First-principles data

ZrCoNiIn (F4̄3m, No. 216) / DFT (r2SCAN) / free-carrier plasma frequency 3.27 eV / root-mean-square Fermi velocity 5.62 ×10⁵ m/s / electrical resistivity times electron MFP 27.7 ×10⁻¹⁶ Ω m² / current spin polarisation P 98 %
Sc5ZrSb6 (C2/m) / r2SCAN+rVV10 / free-carrier plasma frequency 3.24 eV / root-mean-square Fermi velocity 6.40 ×10⁵ m/s / electrical resistivity times electron MFP 30.4 ×10⁻¹⁶ Ω m² / ħω_p,min 3.18 eV / maximum plasma frequency 3.30 eV / electrical resistivity times electron mean free path (ρ·λ) for transport along the best axis 29.1 ×10⁻¹⁶ Ω m²
TbTe (Fm3̄m, No. 225) / r2SCAN+rVV10 / free-carrier plasma frequency 6.08 eV / root-mean-square Fermi velocity 8.73 ×10⁵ m/s / electrical resistivity times electron MFP 12.0 ×10⁻¹⁶ Ω m²
Y₂RuIrIn (Imm2, No. 44) / DFT (r2SCAN) / free-carrier plasma frequency 3.24 eV / root-mean-square Fermi velocity 4.13 ×10⁵ m/s / electrical resistivity times electron MFP 20.9 ×10⁻¹⁶ Ω m² / ħω_p,min 3.16 eV / maximum plasma frequency 3.30 eV / electrical resistivity times electron mean free path (ρ·λ) for transport along the best axis 19.7 ×10⁻¹⁶ Ω m²
V₄AuGa (Cmmm, No. 65) / DFT (r2SCAN) / free-carrier plasma frequency 2.22 eV / root-mean-square Fermi velocity 1.67 ×10⁵ m/s / electrical resistivity times electron MFP 18.6 ×10⁻¹⁶ Ω m² / ħω_p,min 1.58 eV / maximum plasma frequency 2.86 eV / electrical resistivity times electron mean free path (ρ·λ) for transport along the best axis 11.7 ×10⁻¹⁶ Ω m²
Sr₂RhPt₃ (R3̄m, No. 166) / DFT (r2SCAN) / free-carrier plasma frequency 3.87 eV / root-mean-square Fermi velocity 5.90 ×10⁵ m/s / electrical resistivity times electron MFP 20.1 ×10⁻¹⁶ Ω m² / ħω_p,min 3.85 eV / maximum plasma frequency 3.88 eV / electrical resistivity times electron mean free path (ρ·λ) for transport along the best axis 20.1 ×10⁻¹⁶ Ω m²
Ti₄Ir₂Pd₃ (C2/m, No. 12) / DFT (r2SCAN) / free-carrier plasma frequency 2.73 eV / root-mean-square Fermi velocity 2.31 ×10⁵ m/s / electrical resistivity times electron MFP 17.3 ×10⁻¹⁶ Ω m² / ħω_p,min 2.40 eV / maximum plasma frequency 3.14 eV / electrical resistivity times electron mean free path (ρ·λ) for transport along the best axis 13.5 ×10⁻¹⁶ Ω m²
SrAg₂Sb₂ (P4/nmm, No. 129) / r2SCAN+rVV10 / free-carrier plasma frequency 4.39 eV / root-mean-square Fermi velocity 8.80 ×10⁵ m/s / electrical resistivity times electron MFP 23.6 ×10⁻¹⁶ Ω m² / ħω_p,min 1.51 eV / maximum plasma frequency 5.27 eV / electrical resistivity times electron mean free path (ρ·λ) for transport along the best axis 16.6 ×10⁻¹⁶ Ω m²
Y3Ga4Ge2 (C2/m) / DFT (r2SCAN) / free-carrier plasma frequency 3.87 eV / root-mean-square Fermi velocity 6.82 ×10⁵ m/s / electrical resistivity times electron MFP 23.0 ×10⁻¹⁶ Ω m² / ħω_p,min 3.68 eV / maximum plasma frequency 4.06 eV / electrical resistivity times electron mean free path (ρ·λ) for transport along the best axis 21.3 ×10⁻¹⁶ Ω m²
V₂CrIr₂CuAl₂ (P4̄m2, No. 115) / DFT (r2SCAN) / free-carrier plasma frequency 2.49 eV / root-mean-square Fermi velocity 2.85 ×10⁵ m/s / electrical resistivity times electron MFP 25.7 ×10⁻¹⁶ Ω m² / ħω_p,min 0.82 eV / maximum plasma frequency 2.99 eV / electrical resistivity times electron mean free path (ρ·λ) for transport along the best axis 18.0 ×10⁻¹⁶ Ω m²
Sc2MoC2 (C2/c) / DFT (r2SCAN) / free-carrier plasma frequency 2.98 eV / root-mean-square Fermi velocity 3.18 ×10⁵ m/s / electrical resistivity times electron MFP 18.6 ×10⁻¹⁶ Ω m² / ħω_p,min 2.69 eV / maximum plasma frequency 3.28 eV / electrical resistivity times electron mean free path (ρ·λ) for transport along the best axis 15.6 ×10⁻¹⁶ Ω m²
Ti₄In₃ (P6/mmm, No. 191) / DFT (r2SCAN) / free-carrier plasma frequency 3.40 eV / root-mean-square Fermi velocity 4.38 ×10⁵ m/s / electrical resistivity times electron MFP 20.2 ×10⁻¹⁶ Ω m² / ħω_p,min 2.70 eV / maximum plasma frequency 4.48 eV / electrical resistivity times electron mean free path (ρ·λ) for transport along the best axis 12.7 ×10⁻¹⁶ Ω m²
Cs₂Ag₂VTe₄ (C222, No. 21) / r2SCAN+rVV10 / free-carrier plasma frequency 0.83 eV / root-mean-square Fermi velocity 2.00 ×10⁵ m/s / electrical resistivity times electron MFP 146 ×10⁻¹⁶ Ω m² / ħω_p,min 0.38 eV / maximum plasma frequency 1.03 eV / electrical resistivity times electron mean free path (ρ·λ) for transport along the best axis 98.4 ×10⁻¹⁶ Ω m²
Sc8AsP3Te4 (R-3m) / DFT (r2SCAN) / free-carrier plasma frequency 3.37 eV / root-mean-square Fermi velocity 4.62 ×10⁵ m/s / electrical resistivity times electron MFP 21.1 ×10⁻¹⁶ Ω m² / ħω_p,min 2.06 eV / maximum plasma frequency 3.86 eV / electrical resistivity times electron mean free path (ρ·λ) for transport along the best axis 16.2 ×10⁻¹⁶ Ω m²
Ni20Ga3B6 (Fm-3m) / DFT (r2SCAN) / free-carrier plasma frequency 3.01 eV / root-mean-square Fermi velocity 2.81 ×10⁵ m/s / electrical resistivity times electron MFP 16.4 ×10⁻¹⁶ Ω m²
ScCo₄In (F4̄3m, No. 216) / DFT (r2SCAN) / free-carrier plasma frequency 4.03 eV / root-mean-square Fermi velocity 2.83 ×10⁵ m/s / electrical resistivity times electron MFP 9.88 ×10⁻¹⁶ Ω m² / current spin polarisation P 22 %
La₂Ir₄ZnSn₃ (P4̄m2, No. 115) / DFT (r2SCAN) / free-carrier plasma frequency 3.43 eV / root-mean-square Fermi velocity 3.84 ×10⁵ m/s / electrical resistivity times electron MFP 17.7 ×10⁻¹⁶ Ω m² / ħω_p,min 2.78 eV / maximum plasma frequency 3.70 eV / electrical resistivity times electron mean free path (ρ·λ) for transport along the best axis 15.9 ×10⁻¹⁶ Ω m²
Mn₂₂NiC₆ (Fm3̄m, No. 225) / DFT (r2SCAN) / free-carrier plasma frequency 0.83 eV / root-mean-square Fermi velocity 0.78 ×10⁵ m/s / electrical resistivity times electron MFP 61.1 ×10⁻¹⁶ Ω m²
LaPd2Zn (Pnma) / DFT (r2SCAN) / free-carrier plasma frequency 3.33 eV / root-mean-square Fermi velocity 3.94 ×10⁵ m/s / electrical resistivity times electron MFP 20.0 ×10⁻¹⁶ Ω m² / ħω_p,min 3.01 eV / maximum plasma frequency 3.68 eV / electrical resistivity times electron mean free path (ρ·λ) for transport along the best axis 17.3 ×10⁻¹⁶ Ω m²
Pd₆ZnSb (P4/mmm, No. 123) / DFT (r2SCAN) / free-carrier plasma frequency 3.85 eV / root-mean-square Fermi velocity 3.50 ×10⁵ m/s / electrical resistivity times electron MFP 13.5 ×10⁻¹⁶ Ω m² / ħω_p,min 3.71 eV / maximum plasma frequency 4.12 eV / electrical resistivity times electron mean free path (ρ·λ) for transport along the best axis 11.4 ×10⁻¹⁶ Ω m²
LaIrPtAl₂ (P4/nmm, No. 129) / DFT (r2SCAN) / free-carrier plasma frequency 3.83 eV / root-mean-square Fermi velocity 4.38 ×10⁵ m/s / electrical resistivity times electron MFP 16.0 ×10⁻¹⁶ Ω m² / ħω_p,min 3.29 eV / maximum plasma frequency 4.07 eV / electrical resistivity times electron mean free path (ρ·λ) for transport along the best axis 14.1 ×10⁻¹⁶ Ω m²
Nd₂Zn₅Sn (Cmcm, No. 63) / DFT (r2SCAN) / free-carrier plasma frequency 2.99 eV / root-mean-square Fermi velocity 4.19 ×10⁵ m/s / electrical resistivity times electron MFP 26.0 ×10⁻¹⁶ Ω m² / ħω_p,min 1.87 eV / maximum plasma frequency 3.94 eV / electrical resistivity times electron mean free path (ρ·λ) for transport along the best axis 15.1 ×10⁻¹⁶ Ω m²
Sc₈BiSb₅ (I4̄, No. 82) / DFT (r2SCAN) / free-carrier plasma frequency 0.99 eV / root-mean-square Fermi velocity 1.87 ×10⁵ m/s / electrical resistivity times electron MFP 100 ×10⁻¹⁶ Ω m² / ħω_p,min 0.99 eV / maximum plasma frequency 1.00 eV / electrical resistivity times electron mean free path (ρ·λ) for transport along the best axis 99.1 ×10⁻¹⁶ Ω m²
NiAs-type CoAs / DFT (r2SCAN) / free-carrier plasma frequency 4.52 eV / root-mean-square Fermi velocity 4.67 ×10⁵ m/s / electrical resistivity times electron MFP 11.6 ×10⁻¹⁶ Ω m² / ħω_p,min 4.26 eV / maximum plasma frequency 4.64 eV / electrical resistivity times electron mean free path (ρ·λ) for transport along the best axis 10.7 ×10⁻¹⁶ Ω m²